Task: estimate the r2SCAN shifted to the HSE06 gap result for brannerite-type MgV2O6.
Answer: refractive index at 589 nm (nearly perpendicular to the ab plane) 2.17, refractive index at 589 nm (along b) 2.28 and refractive index at 589 nm (at 6° from a) 2.44

Task: estimate the DFT-r2SCAN result for orthorhombic K2S3O6 [Pnma].
Answer: elastic constant (C11) 46.7 GPa, elastic constant (C12) 12.6 GPa, elastic constant (C13) 12.4 GPa, elastic constant (C22) 34.1 GPa, elastic constant (C23) 12.2 GPa and elastic constant (C33) 21.6 GPa

Q: What does r2SCAN+rVV10 give for triclinic C19H15BrN2O [P-1]?
A: The energy of formation is -0.04 eV per atom.

Task: estimate the r2SCAN+rVV10 result for KBiCdCl6 [P-31c].
Answer: hole mass (in the ab plane) 19 m_e and hole mass (along c) 22 m_e

Task: estimate the r2SCAN+rVV10 result for rhombohedral Zn3MnCr8Te16 [R3m].
Answer: field gradient Vzz (Mn) -0.12 ×10²¹ V/m², field gradient's asymmetry (Mn) 0.00, quadrupole coupling size (Mn) 0.992 MHz and highest NQR line (Mn) 0.298 MHz

Task: estimate the DFT-r2SCAN result for tetragonal NbIr4Al5 [P4/mmm].
Answer: shear modulus 125 GPa, Young's modulus 315 GPa, Poisson ratio 0.26, density 11.8 g/cm³, hydrostatic bulk modulus 220 GPa and universal anisotropy index 0.16

Q: What does r2SCAN+rVV10 give for tetragonal Cu5SeS2 [I4/mmm]?
A: The states at the Fermi level per eV per atom of its element (Cu 3d) is 0.32, the states at the Fermi level per eV per atom of its element (Se 4p) is 0.41 and the states at the Fermi level per eV per atom of its element (S 3p) is 0.81.

Q: What does r2SCAN+rVV10 give for tetragonal Ba2SnAs2 [P4/mbm]?
A: The states at the Fermi level is 0.49 per eV per atom.

Q: What does r2SCAN+rVV10 give for C12H23N2P [Cmc21]?
A: The electron density of states mass is 3.7 m_e, the effective density of conduction states at 300 K is 1.8e+20 per cm³, the distance to the next conduction band is 0.16 eV, the hole mass is 35 m_e, the hole density of states mass is 14 m_e and the effective density of valence states at 300 K is 1.3e+21 per cm³.

Task: estimate the DFT-r2SCAN result for monoclinic Ti3Ta2NbC6 [C2/m].
Answer: wavelength (dip in reflectance) 610 nm and reflectance (dip in reflectance) 31 %

Task: estimate the r2SCAN+rVV10 result for rhombohedral BaCaTe2 [R3m].
Answer: nearest neighbours (Ca–Te) 3.20 Å and nearest neighbours (Ba–Te) 3.46 Å

Task: estimate the DFT-r2SCAN result for CrFe2Ir [I4/mmm].
Answer: sizes of spin moments (with spin-orbit coupling, Cr) 2.98 μB, sizes of spin moments (with spin-orbit coupling, Fe) 2.97 μB, sizes of spin moments (with spin-orbit coupling, Ir) 0.40 μB and net spin moment (with spin-orbit coupling) 2.91 μB per formula unit

Task: estimate the DFT-r2SCAN result for tetragonal Y2Pt4Ga3Sn [P-4m2].
Answer: mean Bader basin volume (Y) 15.6 Å³, mean Bader basin volume (Pt) 24.2 Å³, mean Bader basin volume (Ga) 14.1 Å³ and mean Bader basin volume (Sn) 18.9 Å³

Q: What does r2SCAN+rVV10 give for orthorhombic Ag2InSbS4 [Pmn21]?
A: The nearest neighbours (In–S) is 2.44 Å, the nearest neighbours (Sb–S) is 2.49 Å and the nearest neighbours (Ag–S) is 2.55 Å.

Q: What does DFT-r2SCAN give for monoclinic Rb3Sr2SbO6 [C2/m]?
A: The calculated least direct gap with spin-orbit coupling is 2.90 eV.

Task: estimate the r2SCAN shifted to the HSE06 gap result for La2MoO4(SeO3)2 [P-1].
Answer: refractive index at long wavelengths 1.96, electronic permittivity 3.85, refractive index at 589 nm 2.00, birefringence at long wavelengths 0.052, birefringence at 589 nm 0.054 and Abbe number 33